* Ti(NMe2)4 adsorbed on β-Si3N4(0001) with 6.0 OH and 6.0 NH per nm², molecular adsorption, coverage 0.67 nm⁻²: r²SCAN+rVV10 (remark: the surface is metastable, as it has a lower form; at best metastable, as a reacted form is lower in r2SCAN+rVV10) E_def,surf 0.44 eV, deformation energy of the adsorbate 0.22 eV, adsorbate-surface interaction energy relative to the deformed fragments -1.61 eV, Ec^nl contribution to E_ads -0.57 eV